Calculated properties

Experiment gives KN3 (I4/mcm) a size of the birefringence of 0.14 (at 589 nm, approximate value). According to r²SCAN, of the electrons alone, potassium azide (No. 12) has a refractive index n of 1.556 and a birefringence Δn of 0.391.